Calculations on the gas-phase electron-impact dissociative ionization CCl₃I + e⁻ → Cl⁺ + CCl₂I + 2e⁻ with r2SCAN-D4//ωB97X-D3(BJ) yield a thermochemical threshold Eth(0 K) of 15.70 eV.